## YCuSTe (P2$_{1}$/c), under +0.75% shear between [010] and [100]
DFT (r2SCAN) results
hole mass (harmonic mean over directions): 0.457 m_e
energy relative to the unstrained cell: 0.140 meV/atom
shear stress: 0.277 GPa

## L12 CrPd$_{3}$ (Pm$\bar{3}$m), -0.8% equibiaxial strain in (001)
r²SCAN+rVV10 results
net magnetic moment: 0.00 μB per atom